[HSE06] In-vacancy defect near the interface between Al2O3 and In0.5Ga0.5As(110), 2.6 Å toward the In0.5Ga0.5As interior from interface 2, at the lower (110) face of In0.5Ga0.5As against Al2O3, 4 As neighbour shell (remark: one site in one model; this method missed its lab check): Fermi contact coupling of 75As at the atom carrying the most spin, charge state 0 = 523.1 MHz
[DD-RSH-CAM] yttrium aluminum garnet (YAG), point defect K_Al, lattice site of multiplicity 16 and Wyckoff letter a, bonded to 6 O, bond lengths averaging 1.92 Å (remark: a lower state may be missing; a further charge may be stable): q_min (lowest stable charge state) = -2 e
[HSE06] an O vacancy near the interface of amorphous La2O3 on amorphous HfO2, 1.2 Å into the amorphous La2O3 from interface 1, at a site bonded to 1 Hf + 3 La (remark: one site in one model; this method missed its lab check): ε_vert(+1→0) − E_VBM(a-La2O3) = 4.40 eV, E_relax after vertical transition (+1 → 0) = 0.78 eV, ε_vert(0→+1) − E_VBM(a-La2O3) = 2.79 eV, E_relax after vertical transition (0 → +1) = 0.83 eV, 1D configuration coordinate offset ΔQ, charge states +1/0 = 3.9 amu^½ Å
[r2SCAN on HSE06 geometries] alpha-aluminum oxide, Hf_Al–Zr_Al, charge +1, spin 1/2, about C3 symmetry, nucleus: O with 3 Al at 1.85 to 2.01 Å and 1 Hf at 2.00 Å, 4.04 Å from the atom with the most spin, mean of 3 alike (remark: the sign means little, as η is near 1): e²qQ/h for ¹⁷O = 2.28 MHz
[optB88-vdW//rev-vdW-DF2] adsorbed PH2 on Al-terminated NiAl(100) (remark: the same calculation in rev-vdW-DF2 missed its lab check): formation energy relative to PH3(g) and H2(g) = -1.59 eV
[optB86b-vdW] antiparallel bilayer of GaSe-type AlS on PtS2 in AbC AccA stacking, bottom-up stacking notation, uppercase anions, strained into a commensurate 1×1 cell (remark: not checked against measurements): d_int (distance between the layers' facing atomic planes) = 3.012 Å, Δφ (electrostatic potential in vacuum, above minus below) = 240.0 mV, rigid-layer shear mode frequency = 21.3 cm⁻¹, interlayer breathing frequency ωLB in the rigid-layer model = 34.7 cm⁻¹
[PBEsol ΔSCF on r2SCAN+rVV10 geometries] surface-hydroxylated m-ZrO2(-111) (4.5 OH_br/nm²), surface Zr atom (bonded to 6 O, and to O of the adsorbate; 1.2 Å below the adsorbate-free surface's top heavy atom) beside adsorbed atomic O, surface coverage 0.75 nm⁻² (remark: its lab check passed, but had no case like this; its calibration, in a metal, may not carry over; a bond of the surface opens; less sure for a transition metal in a compound): EB(Zr 3d5/2) (adsorbate-free surface E_vac = 0, calibrated to one experimental line) = 186.26 eV
[r2SCAN+rVV10] a shorted capacitor of polar (Pca21) Hf0.5Zr0.5O2 (001) between O-ended RuO2(100) electrodes, 8 cation planes thick, ordered alloy, rutile RuO2 strained to fit the film, abrupt single-domain model, polarization counted from cubic fluorite, with 1/2 O added for each outermost cation at its top interface, polarized away from the top interface (remark: not checked against measurements; the film became distorted at an interface; the reference film became distorted at an interface; includes any change in the interface's reconstruction): energy of the oxidized interface relative to the stoichiometric one (uncorrected, referenced to O2 at 0 K) = 0.57 eV per O added
[r2SCAN-D4/SMD//B3LYP-D4] aqueous cleavage of the Si-O bond of Si(CH2CH2CF3)(OH)2-OSiH3 (a cluster model of a low-k film or a silane's monolayer) by water (helped by H3PO4), 3 extra explicit H2O, [etchant] = 1 M, associative alternative to the lowest pathway found (remark: this method missed its lab check): Gibbs free energy of activation ΔG‡ at 25 °C for the greatest climb from the reactants or any previously reached minimum = 88.2 kJ mol⁻¹
[HSE06 at r2SCAN's lattice] 4H-silicon carbide [P63mc, no. 186], Sc_Si–Si_C, 4H polytype, charge state +3, point group Cs: ⟨d(Si–C)⟩ over 3 C neighbors of the defect Si = 1.859 Å
[HSE06] bixbyite In2O3 [Ia-3], N on O's site next to Si on In's site, in its lowest form at each charge (remark: not checked against measurements): ΔEf (q = +4, EF = E_VBM) at a hydrostatic volume change ΔV/V0 = -1.5% = 160 meV, ΔEf (q = +4, EF = E_VBM) at a hydrostatic volume change ΔV/V0 = +1.5% = -170 meV, change in defect formation energy at -2% biaxial strain in the (001) plane, most favorable orientation, charge state +4, Fermi level at the VBM = 43 meV, change in defect formation energy at +2% biaxial strain in the (001) plane, most favorable orientation, charge state +4, Fermi level at the VBM = -364 meV, change in defect formation energy at -1% strain under uniaxial stress along [110] for charge state +4, most favorable orientation, Fermi level at the VBM = 3 meV, change in defect formation energy at +1% strain under uniaxial stress along [110] for charge state +4, most favorable orientation, Fermi level at the VBM = -81 meV
[ωB97M-V/SMD//B3LYP-D4] the aqueous reaction HBr + Zn(OH)(SH)(H2O)2 → H2S + ZnBr(OH)(H2O)2, undissociated molecules at 1 mol/L in pure water, no explicit solvent (remark: checked against only a few measurements): G(products) − G(reactants) at 25 °C = -71.1 kJ mol⁻¹, ΔE_rxn (electronic) = -72.8 kJ mol⁻¹
[r²SCAN] titanium silicon carbide (Ti3SiC2) [P63/mmc, no. 194], point defect Ge_C: Ge Bader charge = -1.22 e, μ(Ge) = 0 μB, relaxation volume = 14.6 Å3, minimum Ge-Ti distance = 2.31 Å
[HSE06] •N≡Ga2Al dangling bond with an added F, near the interface of SiO2 on polar-face Al0.25Ga0.75N, at a depth of 1.1 Å in Al0.25Ga0.75N, measured from interface 2 between its N face (000-1) and SiO2 (remark: one site in one model; the site was built around H, so may be tight; a lower structure may be missing; not checked against measurements): energy gain on capture of a free F atom (positive if bound) without change of the charge state 0 = 2.14 eV, F BE w.r.t. isolated atom (Fermi level at Al0.25Ga0.75N VB maximum, positive = bound) = 2.14 eV, F binding energy relative to the gas-phase atom (positive when bound, EF midway between the VBM and CBM of Al0.25Ga0.75N) = 2.03 eV
[transition-state theory on r2SCAN+rVV10] α-cristobalite SiO2(101) with 4.9 Q3 silanols (single Si-OH) per nm², reaction O-Mn(iPr-amd)* + H2O → O-Mn(OH)* + HiPr-amd (co-reactant's ligand exchange; following O-H* + Mn(iPr-amd)2 → O-Mn(iPr-amd)* + HiPr-amd; the grafted Mn is bonded to one O and one OH of the surface; iPr-amd = N,N'-diisopropylacetamidinato), 1.63 nm² surface cell (remark: this method missed its lab check on barriers; a higher saddle may lie on the way; a lower path may exist; the products lie above the transition state; the saddle may be that of another motion): lg(k/s⁻¹), adsorbed state → TS, at 300 °C = 8.9, lg(k/s⁻¹), adsorbed state → TS, at 400 °C = 9.8
[r2SCAN+rVV10] parallel bilayer of CdI2-type ZnCl2 on HfS2 in AbC BcA stacking, bottom-up stacking notation, uppercase anions, strained into a commensurate 1×1 cell (remark: not checked against measurements): valence-band maximum (VBM) at Γ vs. vacuum above the slab = -6.588 eV, fraction of the VBM state localized on layer 1 from the bottom = 100 %, fraction of the VBM state localized on layer 2 from the bottom = 0.00 %, energy of the conduction band bottom at M with the top-side vacuum level set to zero = -5.118 eV, CBM weight on layer 1 from the bottom = 100 %, CBM weight on layer 2 from the bottom = 0.00 %
[RPBE//r2SCAN+rVV10] Si(111), with one OH on each top Si atom, etch step (*Si)3Si(OH) + H2O(g) → (*Si)2Si(OH)2 + *SiH (H2O breaking the Si-Si back bond), 1.15 nm² cell (remark: not checked against measurements): reactant adsorption energy (negative if bound) = -0.38 eV, relative energy of the product (separated reactants = 0) = 0.34 eV
[r²SCAN] wurtzite gallium nitride [P63mc, no. 186], Ca_Ga–P_N, μ_tot(q = +1) = 0 μB, μ_tot(q = 0) = 1 μB, q = 0 in a metastable atomic configuration (remark: one vibration describes it poorly; from an extrapolated curve; such values missed their lab check): HR factor, q = +1, starting at the q = 0 geometry = 41, HR factor, q = 0, starting at the q = +1 geometry = 94
[LAK on r2SCAN geometries] a-GaZnO (Ga:Zn = 1:2), Ga atom (bonded to 4 O; 3.32 Å from the defect) at an O vacancy holding one H (charge +1; as H on metal; the missing O was bonded to 1 Ga and 2 Zn; nearest metals Ga at 1.7 Å, Zn at 1.9 Å, Zn at 3.3 Å, Zn at 3.3 Å and Ga at 3.3 Å) (remark: such values missed their lab check; a learned potential made the glass): C_Q(⁷¹Ga) = -20.5 MHz
[HSE06] hafnon (hafnium silicate), La_Hf–V_O, charge 0, spin 1/2, about Cs symmetry, nucleus: O with 1 Si at 1.61 Å, 1 Hf at 2.16 Å and 1 La at 2.31 Å, 5.65 Å from the atom with the most spin (remark: this charge is never the stable one): oxygen-17 hyperfine interaction tensor eigenvalue closest to zero = -5.71 MHz, ¹⁷O principal hyperfine coupling constant (middle by magnitude) = -5.74 MHz, ¹⁷O principal hyperfine coupling constant (largest in magnitude) = -8.08 MHz, core correction A1c to the ¹⁷O Fermi-contact hyperfine coupling = 0.48 MHz
[PBEsol on r2SCAN geometries] niobium nitride (NbN) [P-6m2, no. 187], point defect Mn_N, chemical potentials bounded by the elemental phases or spontaneous vacancy formation, competing compounds not considered (remark: not checked against measurements): dissolution energy of Mn from bulk Mn (Nb-rich) = 4.65 eV, dissolution energy of Mn from bulk Mn (N-rich) = 7.31 eV
[r2SCAN ΔSCF on r2SCAN+rVV10 geometries] β-Si3N4(0001) with 6.0 NH2 and 6.0 NH per nm², N atom (in C4H13N2Si; bonded to 2 H and Si) of the adsorbed product of the step N-SiH2(NEt2)* + NH2 → N-SiH(NH2)(NEt2)* + H (earlier: SiH2(NEt2)2 binds at N-H and loses NEt2 as HNEt2), coverage 0.67 per nm² (remark: its lab check passed, but had no case like this; the product may have lower forms): EB(N 1s) (adsorbate-free surface E_vac = 0, calibrated to one experimental line) = 402.70 eV, N 1s core-level shift with respect to the substrate line = 2.28 eV, N 1s CLS in the initial-state approximation, relative to the substrate peak = 1.04 eV, core-hole screening contribution to the N 1s BE shift relative to the substrate signal = 1.24 eV
[LDA] charge-compensated Er-doped tetragonal ZrO2 (P42/nmc) with Er on 6.25% of cation sites and vacancies on 1.56% of O sites, polar-phase (001) in-plane lattice, ε∥ = +2%, this phase in its lowest-energy epitaxial orientation, single quasirandom Zr30Er2O63 supercell (remark: the same calculation in r2SCAN+rVV10 missed its lab check; the tetragonal cell is distorted, and is tetragonal only on average): energy referenced to the polar Pca21 film = 13.8 meV per formula unit
[r2SCAN on r2SCAN+rVV10 geometries] hydrogenated amorphous silicon, with 10% H (modelled as H12Si108), reaction Si-Si + H2S → Si-SH + H-Si of one molecule with one Si-Si bond, mean over 3 typical bonds (remark: barely checked against measurements; a learned potential made the glass; some cells of the glass have a lower form; probably about 0.2 eV too low, to judge by coupled cluster on molecules; many such bonds gave no path; at some sites the attacked bond doesn't fully break): energy of the transition state with respect to the separated reactants (free molecule and glass) = 2.38 eV
[optB86b-vdW on r2SCAN geometries] tantalum hemicarbide (Ta2C) [P-3m1, no. 164], calcium diffusing by the vacancy mechanism, Ta-site species + V_Ta pair, chemical-potential range cut off by elemental precipitation or spontaneous vacancies, stability against other compounds not imposed (remark: the same calculation in r2SCAN missed its lab check; diffusion in real samples may be far faster): Ta-rich activation energy for diffusion via equilibrium vacancies = 8.18 eV, C-rich activation energy for diffusion via equilibrium vacancies = 7.19 eV
[r²SCAN] an O vacancy holding one H in amorphous In-Ge oxide (In:Ge = 5:1) (remark: a learned potential made the glass; not checked against measurements): standard deviation of the per-H reaction energy for H uptake by the vacancy from H2 gas across sites, charge state 0 when empty, +1 when filled, EF at the conduction band minimum = 0.27 eV, standard deviation of the per-H reaction energy for H uptake by the vacancy from H2 gas across sites, charge state +2 when empty, +1 when filled, EF at the conduction band minimum = 0.40 eV
[rev-vdW-DF2//r2SCAN+rVV10] mono-F diamond(100)-(2×1), one F per dimer atom, etch step (*C)2CF2 + H(g) → (*C)CHF2 + *C• (H• breaking the C-C back bond; once the site has reacted with 1 F2), 1.01 nm² surface cell (remark: r2SCAN+rVV10 missed its lab check on barriers; semilocal DFT tends to lower or remove radicals' barriers): activation energy Ea, referenced to the adsorbed state = 1.35 eV, transition-state energy vs. reactants at infinite separation = 1.30 eV, reverse activation barrier, Ea,rev = 3.35 eV, overall activation barrier (maximum energy increase from any state to a subsequent one) = 1.35 eV
[LAK on r2SCAN geometries] a-GaZnO (Ga:Zn = 2:1), O atom (bonded to 1 Ga and 2 Zn; to 2 Ga and 2 Zn without the defect; 3.07 Å from the defect) at interstitial H (charge +1; as a hydroxyl; nearest metals Zn at 2.4 Å, Zn at 2.5 Å, Ga at 2.6 Å, Zn at 2.7 Å and Ga at 3.0 Å) (remark: such values missed their lab check; a learned potential made the glass; includes a lasting rearrangement of the glass): ¹⁷O quadrupole coupling constant (C_Q) = -3.42 MHz
[RPBE//r2SCAN+rVV10] Ge(110) surface with Cl termination, reaction GeCl2(g) + Cl* → GeCl3* (insertion in a surface bond) at a surface Ge atom, 1.36 nm² surface cell (remark: not checked against measurements; includes the strain of a crowded layer): Ea (relative to the adsorbed state) = 1.70 eV, saddle-point energy relative to the separated reactants = 1.84 eV, barrier for the reverse reaction = -0.13 eV, effective energy barrier (largest climb from any state to any later state on the path) = 1.98 eV
[ωB97M-V//ωB97X-D3(BJ)] gaseous Mo(SiHCl2)I3: spin multiplicity M of the ground electronic state = 3
[LDA] antipolar orthorhombic Pbca Hf0.5Zr0.5O2 with a barium cation fraction of 3.12% and a compensating oxygen-vacancy concentration of 1.56% of O sites, polar-phase (001) in-plane lattice, ε∥ = +2%, this phase in its lowest-energy epitaxial orientation, single quasirandom Zr16Hf15BaO63 supercell (remark: not checked against measurements): energy referenced to the polar Pca21 film = -30.7 meV per formula unit
[PBEsol ΔSCF on HSE06 geometries] amorphous Al2O3 on amorphous In3GaZn2O8, O atom (bonded to 2 Al at 1.75 to 1.91 Å and 1 In at 2.21 Å; 2.5 Å from the defect's centre; 0.9 Å into the amorphous Al2O3 from the interface) at an O vacancy (charge 0; 0.1 Å into the amorphous In3GaZn2O8 from the interface) in a stack (remark: atoms' shifts narrowly missed their lab check; one small model of the interface; not converged with the cell's size): oxygen 1s binding energy minus its average over the interior of the amorphous Al2O3 lacking the defect = -0.52 eV, initial-state component of the O 1s binding-energy shift, referenced to the average peak position inside the pristine a-Al2O3 = 0.32 eV, total minus initial-state O 1s BE shift, both measured from the mean line inside the amorphous Al2O3 with the defect absent = -0.84 eV